* ZnTl2 in No. 140, at the lattice parameters of ZnIn2: HSE06 (remark: without LO-TO splitting) highest optical phonon frequency at Γ 158 cm^-1
* NbO2At in No. 63: rVV10 (remark: without LO-TO splitting) highest optical phonon frequency at Γ 690 cm^-1
* ordered GaTe0.5S0.5 in No. 164, strained +6.75% in shear between [1-100] and [0001]: rVV10 (remark: without LO-TO splitting) highest optical phonon frequency at Γ 287 cm^-1
* PbSnSSe in No. 25: r²SCAN (remark: without LO-TO splitting) highest optical phonon frequency at Γ 177 cm^-1
* MoCo in Pmma: r²SCAN (remark: without LO-TO splitting) highest optical phonon frequency at Γ 259 cm^-1
* ordered C2Si0.5Ge2.5 in No. 8: GFN1-xTB (tight binding) (remark: without LO-TO splitting) highest optical phonon frequency at Γ 975 cm^-1
* Sr2Au in No. 64: PBEsol (remark: without LO-TO splitting) highest optical phonon frequency at Γ 111 cm^-1
* RbNaCdO2 in C2/m: B3LYP (remark: without LO-TO splitting) highest optical phonon frequency at Γ 459 cm^-1